Computed values

Crystal, Space group, System, Method, Result
Hf3P2S3, P-62m, +1.2% axial strain in the [11-20] direction, PBE, D(E) averaged from about 0.2 eV below to about 0.2 eV above EF 0.144 states/eV per atom
ReSb4, P-1, under biaxial strain of +0.5% in the (100) plane, PBE, D(E) averaged from about 0.2 eV below to about 0.2 eV above EF 0.344 states/eV per atom
MoReS2Se2, P-6m2, -, LDA, D(E) averaged from about 0.2 eV below to about 0.2 eV above EF 0.467 states/eV per atom
copper stannate, R-3, -, LDA, D(E) averaged from about 0.2 eV below to about 0.2 eV above EF 0.535 states/eV per atom; DOS spin polarization near EF -95.46 %; highest spin moment of any atom 0.605 μ_B
RuCoNiSi6, P3m1, -, optB86b-vdW, D(E) averaged from about 0.2 eV below to about 0.2 eV above EF 0.373 states/eV per atom
NbSnSe2Te2, P2/m, -4.5% biaxial strain in the (001) plane, PBE+D3(BJ), D(E) averaged from about 0.2 eV below to about 0.2 eV above EF 0.418 states/eV per atom; strain energy per atom 30.65 meV/atom; ⟨σ∥⟩ (tension positive) -4.342 GPa
Mo2TiNbN4, Pmmm, lattice fixed to that of Hf2TiNbN4, LAK, D(E) averaged from about 0.2 eV below to about 0.2 eV above EF 0.630 states/eV per atom
TaMnPb2Si2, C2/m, -, PBEsol, D(E) averaged from about 0.2 eV below to about 0.2 eV above EF 0.596 states/eV per atom; DOS spin polarization near EF -25.66 %; highest spin moment of any atom 3.417 μ_B
SiC3, Pmm2, at 4 GPa, PBE+D3, D(E) averaged from about 0.2 eV below to about 0.2 eV above EF 0.054 states/eV per atom
silicon carbide, P6_3/mmc, -, PBEsol, D(E) averaged from about 0.2 eV below to about 0.2 eV above EF 0.116 states/eV per atom; energy relative to the P3m1 phase 711.8 meV/atom
RuNbO4, Cmmm, -, PBEsol, D(E) averaged from about 0.2 eV below to about 0.2 eV above EF 0.682 states/eV per atom; GH 79.09 GPa; E_Hill 215.3 GPa; Poisson's ratio from the Hill-averaged bulk and shear moduli 0.361; aggregate compressional wave velocity VP 7.491 km/s; transverse sound velocity vt of the polycrystalline aggregate 3.496 km/s
Mo2Ti2Si3Ge, Pm, -, LDA, D(E) averaged from about 0.2 eV below to about 0.2 eV above EF 0.489 states/eV per atom